1. Nb2VSn [P4_2/mmc]: r²SCAN mean atomic volume 18 A^3/atom
2. SrGaGe [P3m1]: r²SCAN bulk elastic modulus 50 GPa
3. Sc2Ag2Al [Cmmm]: r²SCAN orbital-resolved DOS at EF for Sc 3d (eV⁻¹ per Sc atom) 1.12, orbital-resolved DOS at EF for Ag 4d (eV⁻¹ per Ag atom) 0.051, orbital-resolved DOS at EF for Al 3p (eV⁻¹ per Al atom) 0.33
4. NbV2Se2S4 [P3m1]: r2SCAN+rVV10 density of electronic states at εF 0.18 per eV per atom